Computed values

We ran rev-vdW-DF2 on HfH(NH2)F(ads) → Hf(NH2)F(ads) + H(ads) on HfN(100) with mixed Hf/N termination (remark: this method missed its lab check) and found that its activation barrier from the adsorbed reactant is 0.68 eV.
When an unsupported (111) nanosheet comprising 5 cationic layers of orthorhombic Pca21-ZrO2 (polar c axis, coverage of 1 HCl per 46 Å² on each face) is calculated with r²SCAN+rVV10 (remark: not checked against measurements; it may have no barrier to the lower form; sensitive to the arrangement of H; only metastable; the k-mesh can miss a band edge), the ionisation energy (polarization's positive face) is 6.47 eV, the electron affinity (polarization's positive face) is 3.45 eV and the calculated band gap (counting any surface states) is 3.02 eV.
When Ni deposited on Ni(111) by thermal ALD, precursor Ni(dmap)2, co-reactant (CH3)3CNH2 (doses: 10 Pa for 2 s then 100 Pa for 10 s, with 5 s purges, dmap: 1-dimethylamino-2-propoxide) is calculated with a mean-field microkinetic model on optB88-vdW//rev-vdW-DF2 (worse than guessing on published processes) (remark: this model missed its lab check; the model has no sink for the precursor's carbon, so any that stays limits growth; no growth of Ni, with solid C favoured; that may be false, as this functional puts deposition too far uphill; the precursor alone deposits more if its residues can form a compound), the net Ni growth per cycle (200 °C) is 0.017 atoms/nm² and the net Ni growth per cycle (300 °C) is 0.00 atoms/nm².
When the Mo(111)-mediated conversion of the BOC(CH3)(CHC(CH3)(O)) adsorbate to acetylacetonate and B adspecies (acac: acetylacetonate) is calculated with RPBE//rev-vdW-DF2 (remark: not checked against measurements), the reaction energy (each species adsorbed separately) is -0.13 eV.
When the Zn-Zn pair (Zn_{Ga}–Zn_{Ga}) in hexagonal gallium(III) nitride (charge -1, spin 1/2, about Cs symmetry, nucleus: Ga with 4 N at 1.92 to 1.95 Å, 3.7 Å from the atom with the most spin, mean of 2 alike) is calculated with PBEsol on HSE06 geometries, the quadrupole coupling eQVzz/h of ⁶⁹Ga is -6.71 MHz and the net spin on the atom (in its Voronoi cell) is -0.001 electrons.
We ran LAK on r²SCAN geometries on a Zn atom (bonded to 4 O; 3.59 Å from the defect) at an O vacancy (charge +2; the missing O was bonded to 2 Ga and 2 Zn; nearest metals Ga at 1.9 Å, Zn at 2.4 Å, Ga at 2.4 Å, Zn at 2.5 Å and Zn at 3.6 Å) in In-Ga-Zn oxide (amorphous, 2:1:3 metal atomic ratio) (remark: such values missed their lab check; a learned potential made the glass; includes a lasting rearrangement of the glass) and found that its quadrupole coupling C_Q of ⁶⁷Zn is 18.3 MHz.
We ran RPBE//rev-vdW-DF2 on CO decomposition (CO* → C* + O*) on Ni/Si-terminated NiSi(111) predosed with 8.6 CO per nm² (1.16 nm² of surface per periodic cell) (remark: the barrier may be far too high, as the path may not begin at the reactant's lowest pose; the surface itself rearranges; the layer rearranges into a higher form than its reference, and a lower one may exist) and found that its energy of the transition state relative to the gas-phase reactant is 1.61 eV and its energy of the transition state less that on the clean surface, both relative to the gas is 0.90 eV.
We ran optB88-vdW//rev-vdW-DF2 on Al(CH3)2Cl adsorbed on Al-terminated Ni2Al3(10-11) (remark: the same calculation in rev-vdW-DF2 missed its lab check on binding energies) and found that its harmonic free energy of adsorption at 10 Pa (200 °C) is -0.38 eV, its harmonic free energy of adsorption at 10 Pa (300 °C) is -0.11 eV and its harmonic free energy of adsorption at 10 Pa (400 °C) is 0.17 eV.
When CH3OH(ads) → CH2OH(ads) + H(ads) on RuAl(110) with mixed Al/Ru termination is calculated with harmonic transition-state theory on rev-vdW-DF2 (remark: this method missed its lab check on barriers), the log10 of the forward rate constant in s⁻¹ (200 °C) is 6.6, the log10 of the forward rate constant in s⁻¹ (300 °C) is 7.5, the log10 of the forward rate constant in s⁻¹ (400 °C) is 8.2, the log10 of the backward rate constant in s⁻¹ (300 °C, per site at unit coverages) is 5.0 and the log10 of the reaction probability per collision from the gas (300 °C) is -2.9.
When the etch step (*N)2(*NH)SiF + HF(g) + HF(g) → (*N)(*NH)SiF2 + *NH + HF(g) (HF breaking the Si-N back bond (to *N), with a second HF as the proton's relay) on amorphous Si3N4 surface with 4.3 F/nm² and 4.3 NH/nm² (at the Si atom initially bonded to one F (1.59 Å) and three N (1.69, 1.80, 1.84 Å), 1.80 Å bond cleaved, 1.16 nm² surface cell) is calculated with rev-vdW-DF2//r²SCAN+rVV10 (remark: not checked against measurements; a better way to the gas may need less; a ligand bridges two atoms, which the equation doesn't show; its edge-sharing tetrahedra may be unusually reactive; one patch of a glass that a learned potential made; one site of one small amorphous model; the surface is metastable, as it has a lower form), the desorption energy of the gaseous product is 0.48 eV.
When the aqueous equilibrium [Hg(C5H7O2)(H2O)3]⁺ ⇌ [Hg(C5H7O2)(OH)(H2O)] + H2O + H⁺ (ligand, in any protonation state: acetylacetonate) is calculated with ωB97M-V/SMD//B3LYP-D4 with 12 explicit outer waters (remark: this method missed its lab check; the method's mean absolute error on like measurements is 1.6 log units), the pKa at 25 °C is 4.4 and the standard Gibbs energy of reaction at 25 °C is 25.1 kJ/mol.
When a perfect crystal of fcc Cu (pulled normal to (335) at 0 K with the lateral lattice held and no shear, in its smallest cell, which allows no slip, tension positive) is calculated with DFT (PBEsol), the normal stress (at 18% strain) is 23.8 GPa, the normal stress (at 21% strain) is 24.5 GPa, the normal stress (at 24% strain) is 24.6 GPa, the normal stress (at 24.75% strain) is 24.5 GPa, the normal stress (at 25.5% strain) is 24.5 GPa and the normal stress (at 27% strain) is 24.3 GPa.
When free-standing wz-ZnO(0001) (bulk space group P6_3mc, thickness of 7 cation layers) ((2×2) cell, OH⁻(ads) on the (+) face, H⁺(ads) on the (−) face, 2 of each per 36 Å²) is calculated with r²SCAN+rVV10 (remark: not checked against measurements; sensitive to the arrangement of H), the vacuum level at the polarization's positive face minus that at its negative face is -0.42 eV.
When V_O near the interface of orthorhombic Hf0.5Zr0.5O2 with its (100) face on amorphous Al2O3 (1.3 Å into the amorphous Al2O3 from interface 1, total charge +1, reaction: H in the O vacancy → the vacancy + H on a nearby anion) is calculated with r²SCAN + harmonic transition-state theory (remark: one path at one site in one model; only H's modes are counted; no tunnelling; not checked against measurements), the kinetic isotope effect on the forward rate, hydrogen over deuterium (at 125 °C) is 1.6 and the kinetic isotope effect on the forward rate, hydrogen over deuterium (at 400 °C) is 1.5.
We ran DFT (r2SCAN) on Ir on Al's site in Al7BN8 (Cm) (an ordered alloy, on the 4b site with 4 N neighbours at a mean 1.90 Å) and found that its distance from the Ir atom to its nearest neighbour, N (charge -1) is 2.08 Å, its displacement of the Ir atom from the lattice site (charge -1) is 0.41 Å, its distance from the Ir atom to its nearest neighbour, N (charge -2) is 2.11 Å, its displacement of the Ir atom from the lattice site (charge -2) is 0.51 Å, its distance from the Ir atom to its nearest neighbour, N (charge -3) is 2.11 Å and its displacement of the Ir atom from the lattice site (charge -3) is 0.58 Å.
We ran LDA on PBEsol geometries on random substitution of copper by platinum in copper dialuminide (CuAl2) (I4/mcm) (11.9 defects per 100 lattice sites, i.e. 36% of the Cu sublattice) and found that its density of states at the Fermi level is 0.36 states/(eV atom).
We ran G0W0@r²SCAN + r²SCAN relaxation energies on interstitial F in ZrSiO4 (I41/amd) (remark: a lower state may be missing; the host's gap may be too narrow; the carriers probably lie mostly on the host's atoms; the guest may have taken a host atom's site; not converged with the cell's size; not checked against measurements) and found that its transition level above valence band (+1/-1) is 2.15 eV.
We ran r²SCAN+rVV10//rev-vdW-DF2 on dissociation of adsorbed Al(CH3)Cl into adsorbed AlCl and CH3 on Al/Cu-terminated η2-CuAl(001) (axis setting b < c < a) (remark: this method puts whole depositions too far uphill) and found that its reaction energy (each species adsorbed separately) is 0.19 eV.
We ran DFT (r2SCAN) on the Cr-Au pair (Cr_{i}–Au_{Si}) in diamond cubic silicon (ground-state configuration in each charge state) and found that its relaxation volume (charge 0) is 8.6 Å³, its slope of the formation energy with tensile biaxial strain in the (001) plane (charge 0) is -66 meV/%, its slope of the formation energy with tensile strain under uniaxial stress along [110] (charge 0, minimum over orientations) is -65 meV/% and its slope of the formation energy with tensile strain under uniaxial stress along [110] (charge 0, maximum over orientations) is 3 meV/%.
We ran HSE06 on r²SCAN geometries on InAlP2 (P-4m2) with 6.25% of the P sites occupied by S (1.4×10²¹ cm⁻³) (ordered alloy phase, periodic dopants in the neutral charge state, undoped r2SCAN lattice vectors, spin-orbit effects omitted) (remark: not checked against measurements; the Fermi level is uncertain; the sampled k-points may miss some valleys) and found that its Fermi level above the conduction band edge is 0.416 eV.
We ran r²SCAN+rVV10//rev-vdW-DF2 on SiCl3(ads) → SiCl2(ads) + Cl(ads) on Ti5Si3(0001) with mixed Si/Ti termination (remark: not checked against measurements; run without spin, with rev-vdW-DF2's change with spin added; the program warned about an electronic state) and found that its reaction energy (each species adsorbed separately) is -1.47 eV.
We ran PBE0-D3(BJ)//ωB97X-D3(BJ) on gaseous Cr(CO)5(PH3) (name: pentacarbonyl(phosphine)chromium) (remark: not checked against measurements) and found that its adiabatic electron affinity (the anion is in loosely held pieces) is 0.81 eV and its anion vertical detachment energy (the anion is in loosely held pieces) is 2.43 eV.
When the Lu-Al pair (Lu_{Hf}–Al_{Hf}) in monoclinic hafnium dioxide (P21/c) (charge -1, spin 1/2, about C1 symmetry, nucleus: Al with 6 O at 1.85 to 2.16 Å, part of the defect, 1.89 Å from the atom with the most spin) is calculated with DD-PBE0 on HSE06 geometries (remark: this charge is never the stable one; the isotropic part lacks core polarization), the isotropic ²⁷Al hyperfine coupling a is -13.2 MHz and the axial ²⁷Al hyperfine coupling b (A∥ = a + 2b) is 0.84 MHz.
We ran DFT (r2SCAN) on a Nb-on-In substitution in InAl3P4 (P-43m) (alloy with an ordered atomic arrangement) (remark: the spin is unsure) and found that its unpaired electrons (charge +2) is 0.0, its unpaired electrons (charge +1) is 1, its unpaired electrons (charge 0) is 2, its local moment on the Nb atom (charge +1, in its PAW sphere) is 0.71 μB and its local moment on the Nb atom (charge 0, in its PAW sphere) is 1.32 μB.